Calculated properties

With SevenNet-0 (machine-learned potential), we obtain for RuNi2Si6 (space group P-3m1, No. 164) an elastic stiffness c44 of 13.29 GPa.

Calculations on ordered In0.5Ga0.5P0.5Sb0.5 (space group R3m, No. 160) (at 3 GPa) with MACE-MPA-0 (machine-learned potential) yield an elastic stiffness c44 of 22.28 GPa, a Poisson's ratio (Voigt–Reuss–Hill average) of 0.337, a longitudinal sound velocity vl (polycrystalline) of 4.462 km/s, a polycrystalline transverse sound velocity of 2.212 km/s and a Debye temperature from elastic wave velocities of 247.3 K.